crystal, space group, functional, density [g/cm³], mean distance to the nearest neighbour [Å], lattice constant a [Å], lattice constant c [Å], mean distance from the Cu site to its 12 nearest neighbours [Å]
IrCu, R-3m, r2SCAN, 16.14, 2.623, 2.678, 12.72, 2.651